Calculated properties

Q: What does ωB97M-V//ωB97X-D3(BJ) give for gaseous SeH(NiPr2) (name: (diisopropylamido)hydridoselenium)?
A: The Se 4p character of the excess-electron orbital in the fragmented anion is 96 % and the RMS radius of the excess-electron orbital in the fragmented anion is 1.7 Å.